Simulation summary

Crystal & System & Theory & Remark & Result \\
\hline
unsupported 6-cation-layer (100) slab cleaved from ferroelectric o-ZrO$_2$ (Pca21) & c-axis polarization, 1 H$_2$O added to each side of the slab, in-plane cell area 26 Å² & r2SCAN+rVV10 & not checked against measurements & cation-plane spacing d(1–2), numbered from the outermost plane, mean of top and bottom 2.639 Å; cation-plane spacing d(2–3), numbered from the outermost plane, mean of top and bottom 2.646 Å; cation-plane spacing d(3–4), numbered from the outermost plane, mean of top and bottom 2.643 Å \\
a free-standing (011) film of 8 cation layers cut from monoclinic (P21/c) HfO2 & with 1 × (O replaced by 2 F) on each face per 37 Å² cell & r2SCAN+rVV10 & not checked against measurements & cation-plane spacing d(1–2), numbered from the outermost plane, mean of top and bottom 1.412 Å; cation-plane spacing d(2–3), numbered from the outermost plane, mean of top and bottom 2.198 Å; cation-plane spacing d(3–4), numbered from the outermost plane, mean of top and bottom 1.505 Å; cation-plane spacing d(4–5), numbered from the outermost plane, mean of top and bottom 2.158 Å \\